Calculated properties

HSE predicts that CrB-type GeY (-3.6% strain applied along the [100] axis) has a density of states within about 0.2 eV of the Fermi level of 0.440 states/eV per atom, a mean Fermi velocity of 5.361 10⁵ m/s and a uniaxial stress, positive in tension of -4.500 GPa.